Computed values

r²SCAN predicts that Tl4Se5Te [I4/m] (at 1 GPa) has an average volume per atom of 27.4 Å³ per atom. HSE06 gives Sc6Co3AsP2 [C2] (at 10 GPa) a computed band gap of 0.00 eV. MACE-MPA-0 (machine-learned potential) gives Au2PbGa2 [P63/mmc] a second-order elastic constant C44 of 15.92 GPa, a Poisson's ratio (Hill) of 0.398, a polycrystalline longitudinal elastic wave velocity vl of 2.618 km/s, an aggregate shear-wave velocity VS of 1.078 km/s and a θD from the mean sound velocity of 128.2 K. r²SCAN gives Y4Au3Zn [P4/mmm, #123] ((001)-plane biaxial strain: -3%) an average volume per atom of 22.3 Å³ per atom.